DFT results

1. TaC(100)/As2S3(010): r²SCAN+rVV10 with HSE06 band edges (remark: this method failed a lab check: a barrier's change between two metals on one substrate) Schottky barrier to the conduction band 0.772 eV, Schottky barrier to the valence band 1.93 eV